Simulation summary

Cl at an interstitial site in Ti2AlN (P6_3/mmc, No. 194) (in equilibrium with Cl2 at 1 bar, compound phases excluded) was studied in RPBE on rescaled r²SCAN geometries (remark: not checked against measurements), where its log10 of the chlorine solubility (atoms per host atom) at 100 °C equals -37.4, its log10 of the chlorine solubility (atoms per host atom) at 400 °C equals -23.1 and its log10 of the chlorine solubility (atoms per host atom) at 800 °C equals -16.4.
Within RPBE on rescaled r²SCAN geometries, interstitial Cl in VN (P-6m2) (Cl takes a site of N and pushes that atom out, under 1 bar of Cl2, if no compound forms) (remark: not checked against measurements; the lowest interstitial has a host atom off its site, which may take a high barrier to reach; in the undisturbed crystal it would dissolve less, bind to vacancies much more strongly and perhaps move faster; the small cell strains the interstitial, raising its energy) is found to have a log10 of the chlorine solubility (atoms per host atom) at 100 °C of -118.8, a log10 of the chlorine solubility (atoms per host atom) at 400 °C of -68.0 and a log10 of the chlorine solubility (atoms per host atom) at 800 °C of -44.4.
Cl at an interstitial site in RuTi (Pm-3m, No. 221) (HCl and H2 partial pressures of 1 bar each, compound formation neglected) was studied in RPBE on rescaled r²SCAN geometries (remark: not checked against measurements), where its log10 of the chlorine solubility (atoms per host atom) at 100 °C equals -87.2, its log10 of the chlorine solubility (atoms per host atom) at 400 °C equals -50.7 and its log10 of the chlorine solubility (atoms per host atom) at 800 °C equals -33.7.
The Cl–vacancy complex in W (Pm-3n, No. 223) (most stable of the inequivalent W sites, vacancies equilibrated, in HCl/H2 at 1 bar each, assuming no compound precipitates) was studied in PBEsol on rescaled r²SCAN geometries (remark: not checked against measurements), where its log10 of the chlorine solubility (atoms per host atom) at 100 °C equals -71.2, its log10 of the chlorine solubility (atoms per host atom) at 400 °C equals -41.4 and its log10 of the chlorine solubility (atoms per host atom) at 800 °C equals -27.5.
Within RPBE on rescaled r²SCAN geometries, Cl at an interstitial site in Ni2Al3 (P-3m1, No. 164) (HCl and H2 partial pressures of 1 bar each, compound formation neglected) (remark: not checked against measurements; the lowest interstitial has a host atom off its site, which may take a high barrier to reach; in the undisturbed crystal it would dissolve less, bind to vacancies much more strongly and perhaps move faster) is found to have a log10 of the chlorine solubility (atoms per host atom) at 100 °C of -44.3, a log10 of the chlorine solubility (atoms per host atom) at 400 °C of -26.5 and a log10 of the chlorine solubility (atoms per host atom) at 800 °C of -18.1.
Within RPBE on rescaled r²SCAN geometries, Cl at an interstitial site in PtAl2 (Fm-3m, No. 225) (host Pt forced off its site and replaced there by Cl, exposed to 1 bar Cl2 gas, compound formation suppressed) (remark: not checked against measurements; the lowest interstitial has a host atom off its site, which may take a high barrier to reach; in the undisturbed crystal it would dissolve less, bind to vacancies much more strongly and perhaps move faster) is found to have a log10 of the chlorine solubility (atoms per host atom) at 100 °C of -15.1, a log10 of the chlorine solubility (atoms per host atom) at 400 °C of -9.9 and a log10 of the chlorine solubility (atoms per host atom) at 800 °C of -7.4.